Computed values

Task: estimate the DFT (r2SCAN) result for a neutral missing Mg atom (v_Mg) (next to 4 Mg and 12 Zn) in Mg3AgZn8 [P3m1, trigonal] (supercell size: 36 atoms).
Answer: average outward movement of the atoms coordinating the defect site -0.035 Å and maximum host-atom displacement 0.129 Å

Q: What does DFT-PBEsol give for a Zn-on-In substitution (Zn_In) (site 8 of 8) in In8PAs7 [R3m, rhombohedral] (4.17% Zn substitution)?
A: The calculated ε(lowest unoccupied) − ε(highest occupied) is 0.000 eV.

Q: What does DFT (LDA) give for the (1 0 1) surface of Ti4Fe [I4/m, tetragonal] (film thickness 11.0 Å)?
A: The D(E) averaged from about 0.2 eV below to about 0.2 eV above EF is 1.181 states/eV per atom.

Task: estimate the r2SCAN0 result for a Si-on-Ge substitution (Si_Ge) (site 1 of 2) in CuGe2P3 [Cc, monoclinic] (1-in-12 replacement) (remark: doubtful: the cell isn't fully relaxed).
Answer: calculated maximum bandgap in the neighbourhood of the Fermi energy 1.480 eV and calculated ε(lowest unoccupied) − ε(highest occupied) 1.480 eV
When undoped CuGe2P3 (phase not stated) is measured, the band gap is 0.9 eV (298 K).

Q: What does BEEF-vdW give for Mn2Fe2Co [Cm, monoclinic] (remark: doubtful)?
A: The total magnetic moment per atom is 1.02 μB/atom.

Task: estimate the hybrid DFT (HSE06) result for the (100) surface of K3F2Br [Immm] (8.5 Å film).
Answer: electron affinity χ 1.06 eV

Task: estimate the HISS result for the (0 1 0) surface of Ru3CuAl8 [Immm, orthorhombic] (film thickness 4.2 Å).
Answer: D(E) averaged from about 0.2 eV below to about 0.2 eV above EF 0.141 states/eV per atom

Task: estimate the DFT (r2SCAN) result for the (1 0 1) surface of Sr3Au2Sn [P4/mmm, tetragonal] (film thickness 7.2 Å).
Answer: average distance from each atom to its closest neighbor 3.105 Å, film thickness (nucleus to nucleus) 6.301 Å and closest atom–atom distance 2.919 Å

Q: What does hybrid DFT (HSE06) give for a neutral missing Si atom (v_Si) (next to 5 Pt, 2 Si and 1 Ti) in TiPt3Si3Ge [Pm, monoclinic] (supercell size: 32 atoms)?
A: The D(E) averaged from about 0.4 eV below to about 0.4 eV above EF is 0.266 states/eV per atom.

Task: estimate the DFT-PBEsol result for a film with its surfaces parallel to the (10-10) planes of Pd2AuCuSn4 (thickness ≈ 11 Å).
Answer: calculated bandgap 0.00 eV

Q: What does MACE-MPA-0 (machine-learned potential) give for V5Cr4 [I4/mmm, tetragonal] (remark: without LO-TO splitting)?
A: The highest optical phonon frequency at Γ is 314 cm-1.

Task: estimate the DFT (r2SCAN) result for a Sn-on-Al substitution (Sn_Al) (site 4 of 6) in Al3As2Sb [P1, triclinic] (1-in-12 replacement).
Answer: a 4.198 Å, lattice parameter b 7.168 Å, lattice parameter c 10.95 Å, mean distance between the dopant and its 4 nearest neighbours 2.739 Å and relative change in volume per atom 1.855 %

Task: estimate the hybrid DFT (HSE06) result for the (0 1 0) surface of CaYRhGa [Amm2, orthorhombic] (film thickness 4.0 Å) (remark: doubtful: it includes the strain energy of another functional's geometry).
Answer: E_surf 0.91 J m⁻²

Q: What does rMS-RPBEl give for a neutral missing Ag atom (v_Ag) in AgCu4In [F-43m, cubic] (24 atoms per supercell, pure elements as reference) (remark: doubtful: it includes the strain energy of another functional's geometry)?
A: The E_form is 0.95 eV.

Q: What does HSE06@PBE give for a sheet of TlF [Pbcm] (2 layers)?
A: The electron affinity χ is 2.34 eV.

Task: estimate the DFT-PBEsol result for an Au-on-Pt substitution (Au_Pt) in PtPd2Ge4 [R-3m, rhombohedral] (1-in-4 replacement).
Answer: D(E) averaged from about 0.4 eV below to about 0.4 eV above EF 0.346 states/eV per atom

Q: What does r2SCAN-L give for a neutral As vacancy (site 1 of 2) in In6P2As3Sb [P2/m] (24-atom cell)?
A: The D(E) averaged from about 0.4 eV below to about 0.4 eV above EF is 0.382 states/eV per atom.

Task: estimate the hybrid DFT (HSE06) result for the (1 0 0) surface of FrVTe2 [C2/c, monoclinic] (film thickness 11.3 Å).
Answer: D(E) averaged from about 0.2 eV below to about 0.2 eV above EF 0.189 states/eV per atom, spin polarisation of the electronic states near the Fermi level 99.99 % and maximum site-projected spin moment 2.220 Bohr magnetons

Q: What does optB88-vdW give for an Ag-on-Ni substitution (Ag_Ni) in Ti3NiGe2Si2 [Pm, monoclinic] (1-in-4 replacement)?
A: The D(E) averaged from about 0.4 eV below to about 0.4 eV above EF is 0.586 states/eV per atom.

Task: estimate the HISS result for Co substituting for Mn (site 2 of 2) in CaMn2SnO6 [R3] (1 in 8).
Answer: calculated maximum bandgap in the neighbourhood of the Fermi energy 2.656 eV, calculated ε(lowest unoccupied) − ε(highest occupied) 2.656 eV, total magnetic moment per cell 30 Bohr magnetons and maximum site-projected spin moment 4.360 Bohr magnetons

Task: estimate the mBEEF result for BaAsP2 [P-1, triclinic].
Answer: atomic volume 26.6 Å³/atom

Q: What does MACE-MPA-0 (machine-learned potential) give for a neutral missing Pd atom (v_Pd) in Mg5Pd [P4/mmm, tetragonal] (palladium-rich, 24 atoms/cell)?
A: The E_form is 1.67 eV.

Q: What does DFT (r2SCAN) give for an In-on-Zn substitution (In_Zn) in LaHg2Zn [Fm-3m, cubic] (1-in-8 replacement)?
A: The a is 7.300 Å, the mean distance between the dopant and its 8 nearest neighbours is 3.217 Å and the relative change in volume per atom is 0.986 %.

Task: estimate the DFT (r2SCAN) result for the (10-10) surface of Mg3Y3AuCu2 [P-62m, hexagonal] (film thickness 12.8 Å).
Answer: average distance from each atom to its closest neighbor 2.801 Å, film thickness (nucleus to nucleus) 11.44 Å and closest atom–atom distance 2.680 Å